DFT results

TiNi4Al5 (space group P4/mmm), +2% biaxial strain in the (001) plane, other dimensions held; MEAM (force field) (remark: doubtful: it relaxed to a cell whose proportions differ from the given one's by over 8%); energy relative to the unstrained cell 9.708 meV/atom; mean in-plane stress, positive in tension 5.767 GPa
Hf₄WN₄ (space group I4/m), +1.2% biaxial strain in the (100) plane; MACE-MPA-0 (machine-learned potential); energy relative to the unstrained cell 4.445 meV/atom; mean in-plane stress, positive in tension 4.683 GPa